Simulation summary

triclinic Cd2Zn3HgS5Te (space group P1) was studied in LDA (remark: doubtful: it includes the strain energy of another functional's geometry), where its mixing enthalpy with respect to P3 Cd2Zn4S5Te and P3 Cd2Hg4S5Te equals -3.377 meV atom⁻¹.